Task: estimate the LAK on r²SCAN geometries result for an O atom (bonded to 1 In, 1 Ga and 2 Zn; 2.94 Å from the defect) at interstitial H (charge +1; as a hydroxyl; nearest metals Zn at 2.3 Å, Zn at 2.4 Å, Ga at 2.5 Å, Zn at 2.6 Å and Ga at 2.7 Å) in amorphous oxide with a metal composition of In:Ga:Zn = 1:3:6 (remark: such values missed their lab check; a learned potential made the glass; the sign means little, as η is near 1).
Answer: C_Q (e²qQ/h) of ¹⁷O -2.56 MHz

Task: estimate the DFT-r2SCAN result for an O atom (neighbours Ga at 1.86 Å (which has 5 O), Ga at 1.87 Å (5 O), Zn at 1.93 Å (4 O); 3.87 Å from the defect) at an O vacancy holding one H (charge +1; as H on metal; the missing O was bonded to 3 Ga; nearest metals Ga at 1.6 Å, Ga at 2.2 Å, Ga at 2.7 Å, Zn at 3.2 Å and Ga at 3.5 Å) in a-GaZnO (Ga:Zn = 2:1) (remark: such values missed their lab check; a learned potential made the glass).
Answer: C_Q (e²qQ/h) of ¹⁷O 4.66 MHz and electric field gradient asymmetry parameter 0.39